Formula, Space group, Case, Theory, DOS within ~0.2 eV of E_F [states/eV per atom], E_strained − E_unstrained [meV atom⁻¹], Mean biaxial stress (tension positive) [GPa]
Ca2N2F, C2/c, -1% biaxial strain in the (001) plane, r²SCAN, 0.266, 1.174, -1.295